First-principles data

Calculations on Ge3C in P-4m2, No. 115 with PBE (remark: doubtful) yield a density of states within about 0.2 eV of the Fermi level of 0.066 states/eV per atom.
Calculations on a sheet of TaSSe in R3m (1 layer) with PBE+D3(BJ) yield a density of states within about 0.2 eV of the Fermi level of 0.798 states/eV per atom.